| Formula | Case | Functional | Remark | Zr 3d5/2 XPS binding energy referred to the vacuum level of the surface before adsorption and calibrated to a single measured peak [eV] |
|---|---|---|---|---|
| hydroxylated monoclinic ZrO<sub>2</sub>(-111) surface (4.5 bridging OH/nm²) | surface Zr atom (bonded to 6 O, and to O of the adsorbate; 1.6 Å below the adsorbate-free surface's top heavy atom; one of 2 alike) beside intact adsorbed acetylacetone (enol), at a coverage of 0.75/nm² | PBEsol ΔSCF on r²SCAN+rVV10 geometries | its lab check passed, but had no case like this; its calibration, in a metal, may not carry over; at best metastable, as a reacted form is lower; a bond of the surface opens; less sure for a transition metal in a compound | 185.57 |